First-principles data

Ge dangling bond (backed by two O and one Ge) with P in place of the Ge near the interface of GeO2 on Ge(001) (model 2), 1.2 Å into the amorphous GeO2 from interface 1; HSE06 hybrid DFT (remark: one site in one model; the defect moves or rebonds away from this site; its depth differs with its charge; this method missed its lab check); transition level above valence band of Ge (+2/0): 0.14 eV
interstitial H near the interface of SiO2 on Ge(001), 1.0 Å into the amorphous SiO2 from interface 2, bonded to 1 O at charge +1, bonded to 1 Ge at charge -1; HSE06 hybrid DFT (remark: one site in one model; its rebonding leaves an atom further out short of a bond; its depth differs with its charge; this method missed its lab check); transition level above valence band of Ge (+1/-1): 0.58 eV; transition level below conduction band of Ge (+1/-1): 0.08 eV; transition level above valence band of amorphous SiO2 (+1/-1): 4.32 eV; transition level below conduction band of amorphous SiO2 (+1/-1): 3.16 eV
Ge dangling bond backed by Ge_2O, with added SH, in the interface region of HfO2 on a Ge(001) substrate, 0.3 Å into the Ge from interface 2, the lower (001) face of Ge against HfO2; HISS (remark: one site in one model; a metastable level in HSE06; a lower structure may be missing; the passivant also bonds to other atoms; the same calculation in HSE06 missed its lab check); transition level above valence band of Ge (+2/+1): 0.89 eV